Calculated properties

a film of orthorhombic Ca3GeO(100) on orthorhombic Ag2GeO3(001) was studied in r2SCAN+rVV10, where its work of separation equals 3.45 J m-2, its minimum distance across the interface d_min equals 2.18 Å and its dipole potential step across the interface equals -3.45 eV.

amorphous Mg0.8Ga0.2O1.1 on monolayer WSe2 was studied in r²SCAN (remark: a learned potential made the glass; this method failed its lab check), where its density of the dielectric equals 3.383 g cm⁻³ and its high-frequency dielectric constant of the insulator equals 2.985.

Within HSE, As_Si substitutional defect at the Si(110)-SiO2 interface, graded-interface model (1.59·10¹⁴ at./cm²) (remark: another sort of site lies lower; a nearly equal site gives another shift; energies inside the oxide are probably several eV too high; an idealized interface; this method failed its lab check) is found to have a total energy with the impurity replacing Si in the interior of Si minus that with it at the main interface site of -0.03 eV, an energy for Si-site substitution in the second atomic layer of Si with respect to the main interfacial site of 0.00 eV, an E(X_O, interface) − E(X, main interface site) of -0.16 eV and an E_rel (Si site, SiO2 interior, main interface site = 0) of 6.24 eV.

Within r2SCAN+rVV10, a film of tetragonal Bi2OS2(001) on monoclinic HfSe3(001) is found to have a work of separation of 0.32 J m-2, a minimum distance across the interface d_min of 3.64 Å and a dipole potential step across the interface of 0.10 eV.

Within r2SCAN+rVV10 with HSE06 band edges, olivine-type Ca2GeO4(010) covered by fcc Pd(100) (remark: this method failed a lab check: a barrier's change between two metals on one substrate) is found to have an n-type barrier height of 1.96 eV and a p-type barrier height of 3.49 eV.

F-43m GaP(110) on P213 RuSi(110) was studied in r2SCAN+rVV10, where its work of separation equals 1.88 J m-2, its minimum distance across the interface d_min equals 2.28 Å and its dipole potential step across the interface equals -0.77 eV.

Within r²SCAN, the TaSi2/Si(001) interface, with Sc segregation is found to have an interface energy E_int of 1.24 J m-2.

Within dielectric-dependent PBE0, amorphous Sc0.9Nd0.1O1.29N0.14 on GaN (remark: a learned potential made the glass; 4f levels left out) is found to have a theoretical energy gap of the insulator of 4.751 eV.

a Ge0.53125Si0.46875/Ge0.25Si0.75 heterostructure, (001) orientation, at the in-plane lattice constant of Si0.5Ge0.5 was studied in HSE06 with spin–orbit coupling, where its conduction-band edge of the second layer above that of the first layer equals -0.269 eV, its valence-band edge of the first layer above that of the second layer equals 0.173 eV, its theoretical bandgap of the first layer equals 0.965 eV and its theoretical bandgap of the second layer equals 0.869 eV.

Within r2SCAN+rVV10 with HSE06 band edges, Pm-3m SrMg(100) on I-4 Cu2ZnSnSe4(100) (remark: this method failed a lab check: a barrier's change between two metals on one substrate) is found to have an n-type barrier height of 0.18 eV and a p-type barrier height of 0.58 eV.

Within r2SCAN+rVV10 with HSE06 band edges, triclinic HfZrO4(101) [baddeleyite (-101)] covered by monoclinic Ni5Ge3(110) (remark: this method failed a lab check: a barrier's change between two metals on one substrate) is found to have an n-type barrier height of 1.72 eV and a p-type barrier height of 3.65 eV.

a film of rhombohedral KTbS2(10-14) on cubic CdSe(110) was studied in r2SCAN+rVV10, where its work of separation equals 0.52 J m-2, its minimum distance across the interface d_min equals 2.60 Å and its dipole potential step across the interface equals -1.14 eV.

Within r²SCAN, the IrO2/GaAs(110) interface is found to have an interface energy E_int of -2.13 J m-2.

Within r2SCAN+rVV10 with HSE06 band edges, hexagonal LaSeF(0001) covered by trigonal BaMg2Sb2(0001) is found to have a valence-band edge of the film above that of the substrate of 0.79 eV and a conduction-band edge of the film above that of the substrate of -0.49 eV.

the Bi(0001)/ML PdS2 contact was studied in r2SCAN+rVV10, where its unrelaxed W_sep equals 0.364 J m-2, its vertical distance between the monolayer and the surface equals 2.776 Å, its contact work function equals 4.156 eV and its vacuum level (VL) shift due to the added sheet equals 0.291 eV.

Within r2SCAN+rVV10, a film of monoclinic HfSe3(001) on cubic CsH(100) is found to have a work of separation of 0.32 J m-2, a minimum distance across the interface d_min of 3.56 Å and a dipole potential step across the interface of 1.94 eV.

Within r2SCAN+rVV10, a film of tetragonal AgTaF6(102) on cubic BAs(110) is found to have a work of separation of 0.74 J m-2, a minimum distance across the interface d_min of 1.47 Å and a dipole potential step across the interface of 0.80 eV.

Within r2SCAN+rVV10 with HSE06 band edges, cubic Sc2O3(110) covered by cubic RuGe(110) is found to have a valence-band edge of the film above that of the substrate of 3.69 eV and a conduction-band edge of the film above that of the substrate of -1.45 eV.

a film of cubic MgAu(100) on monoclinic TiS3(001) was studied in r2SCAN+rVV10 (remark: this method failed a lab check: work of separation), where its work of separation equals 1.51 J m-2.

Within r2SCAN+rVV10, SnSe2 on ZrNBr is found to have an interfacial binding energy (Eb) of 12.71 meV/Å^2, a vertical distance between the layers of 3.547 Å and an interlayer dipole step of 0.048 eV.

Within dielectric-dependent PBE0, InGaP2 covered by amorphous Al2O3 (remark: a learned potential made the glass; this method failed its lab check) is found to have a theoretical energy gap of the insulator of 7.250 eV.

a film of fcc Ag(111) on trigonal Pd3P2S8(0001) was studied in r2SCAN+rVV10 (remark: this method failed a lab check: work of separation), where its work of separation equals 0.24 J m-2.

Within r2SCAN+rVV10, scheelite-structured HfGeO4(001) covered by Au(001) (remark: this method failed a lab check: a work of adhesion's change between two substrates) is found to have a work of separation of 0.61 J m-2, an effective work of adhesion min(W_sep, 2γ_metal) of 0.61 J m-2 and a Young contact angle θY of 124 deg.

the ReSi/Si(001) interface, with S segregation was studied in r²SCAN, where its interface energy E_int equals 1.26 J m-2.